According to optB88-vdW//r2SCAN+rVV10, the reaction Hf(NO3)4 → HfN4O12* (with its ring open) at a full inhibitor layer of (dimethylamino)trimethylsilane (bound by SiMe3(NMe2) → SiC5H14N* + ½ H2; 1.9 per nm²) on pristine Ru(0001) (supercell area of 1.57 nm²) (remark: not checked against measurements; other bonds change too; the inhibitors move aside, over an unknown barrier) has a ΔEr for forming the adsorbed products from the non-interacting reactants of -4.96 eV.
According to RPBE//rev-vdW-DF2, the reaction Mo(C6H6)(CO)3* → Mo(cyclo[CCHCHCHCHCH])(CO)3* + H* on Mo(110) (remark: this method puts whole depositions too far uphill) has a reaction energy with each species adsorbed separately of -0.02 eV.